Simulation summary

[MACE-MPA-0 (machine-learned potential)] Ag2HgGeSe4 (space group Pmn21): formation energy = -0.23 eV per atom
[SevenNet-l3i5 (machine-learned potential)] Fe3In (space group Fm-3m) (remark: without LO-TO splitting): top zone-centre optical mode = 232 1/cm
[MACE-MPA-0+D3(BJ) (machine-learned potential)] H₆SeSBr₂ (space group R3m, No. 160), (0001) biaxial strain, ε = -1%: E(ε) − E(0) = 0.271 meV atom⁻¹, mean in-plane normal stress in the tension-positive convention = -0.261 GPa
[PBEsol] MnAu₂Ga (space group Fm3̄m, No. 225): formation energy = -0.09 eV per atom